{"compound": "rhombohedral ordered LaIn0.5Ga0.5O3", "space_group": "R-3", "method": "HSE06", "calculated band gap [eV]": 5.03}
{"compound": "monoclinic ordered CsK0.5Rb0.5AuP", "space_group": "Pm", "system": "at 8 GPa", "method": "HSE06", "calculated band gap [eV]": 1.13}
{"compound": "ZnAl4Sb4S", "space_group": "R3m", "system": "+3.38% shear strain between [0001] and [1-100]", "method": "HISS", "calculated band gap [eV]": 1.37}
{"compound": "HfO2", "space_group": "P42/nmc", "system": "-3.6% biaxial strain in the (001) plane", "lab value": "unstrained HfO2 (phase not stated): band gap = 6.0 eV", "method": "HSE06", "calculated band gap [eV]": 6.37}
{"compound": "tetragonal Au4V", "space_group": "I4/mmm", "method": "r²SCAN", "calculated band gap [eV]": 0.00}
{"compound": "tetragonal ordered Ga0.2Sc0.8N", "space_group": "I-4", "method": "HISS", "calculated band gap [eV]": 4.49}
{"compound": "FrCsAt2", "space_group": "P4/mmm", "system": "-1.6% biaxial strain in the (001) plane", "method": "HLE17", "calculated band gap [eV]": 3.97}
{"compound": "rhombohedral IrCsTe2", "space_group": "R-3m", "method": "MVS", "calculated band gap [eV]": 1.66}
{"compound": "hexagonal CuS", "space_group": "P6_3mc", "system": "+1.2% biaxial strain in the (0001) plane", "method": "r²SCAN", "calculated band gap [eV]": 0.00}
{"compound": "Mg4InGaP2N8", "space_group": "Pm", "method": "HSE06", "calculated band gap [eV]": 3.63}
{"compound": "monoclinic Zn2HgBeMg2Te6", "space_group": "C2", "method": "DD-r²SCANH", "calculated band gap [eV]": 2.39}
{"compound": "orthorhombic Mo2ZrO8", "space_group": "Pmn2_1", "system": "+0.8% biaxial strain in the (001) plane", "method": "r²SCAN", "calculated band gap [eV]": 3.64}
{"compound": "BF2", "space_group": "P21/c", "system": "at 2 GPa", "method": "PBE0", "calculated band gap [eV]": 7.57}
{"compound": "cubic HfSr6O8", "space_group": "Fm-3m", "method": "DD-PBE0+SOC", "calculated band gap [eV]": 6.24}
{"compound": "tetragonal Zn2La2AsSbO2", "space_group": "P4mm", "system": "+2.4% biaxial strain in the (001) plane", "method": "AM05", "calculated band gap [eV]": 0.00}
{"compound": "tetragonal SnAg2CoTe4", "space_group": "I-42m", "method": "MS0", "remark": "not the ground state", "calculated band gap [eV]": 0.00}
{"compound": "AuSnSb", "space_group": "P3m1", "system": "at 1.5 GPa", "method": "HSE06", "calculated band gap [eV]": 0.00}
{"compound": "orthorhombic Hg2ZnAu6Pt3", "space_group": "Cmm2", "system": "-2% biaxial strain in the (100) plane", "method": "HSE06", "calculated band gap [eV]": 0.00}
{"compound": "Sr4YSc7O16", "space_group": "Pm", "method": "B1WC", "calculated band gap [eV]": 4.94}
{"compound": "monoclinic GaTeCl", "space_group": "P2_1/m", "method": "DD-PBE0", "calculated band gap [eV]": 2.07}
{"compound": "triclinic SrB2SiS6", "space_group": "P1", "method": "DSH", "calculated band gap [eV]": 4.33}
{"compound": "rhombohedral WZn2CaO6", "space_group": "R3", "method": "vdW-DF2", "calculated band gap [eV]": 2.62}
{"compound": "α-MgSO4", "system": "at 7.5 GPa", "method": "r²SCAN", "calculated band gap [eV]": 7.12}
{"compound": "trigonal AgYSe2", "space_group": "P3m1", "system": "on the lattice of YAgS2", "method": "r²SCAN", "calculated band gap [eV]": 1.80}
{"compound": "monoclinic ordered Sn0.25Si0.75", "space_group": "Cm", "system": "on the lattice of GeSi3", "method": "LDA", "calculated band gap [eV]": 0.00}
{"compound": "orthorhombic ordered Cd0.2Hg0.2Zn0.6S", "space_group": "Imm2", "system": "on the lattice of CdHgZn3Se5", "method": "LDA", "calculated band gap [eV]": 0.57}
{"compound": "Nb5Hf", "space_group": "C2/m", "system": "-0.5% uniaxial strain along [100]", "method": "HSE12s+SOC", "calculated band gap [eV]": 0.00}
{"compound": "trigonal ordered W0.5Mo0.5S0.5Se1.5", "space_group": "P3m1", "method": "HSE06+D3(BJ)", "calculated band gap [eV]": 1.10}
{"compound": "tetragonal GaNaSe2", "space_group": "I-42d", "method": "SCAN", "calculated band gap [eV]": 2.32}
{"compound": "rhombohedral ordered In0.2Ga0.8Sb0.6As0.4", "space_group": "R3m", "method": "MS2", "calculated band gap [eV]": 0.00}
{"compound": "Ru5Al3", "space_group": "P-6m2", "method": "r²SCAN-L", "calculated band gap [eV]": 0.00}
{"compound": "tetragonal InCuRu", "space_group": "P4/nmm", "method": "r²SCAN", "calculated band gap [eV]": 0.00}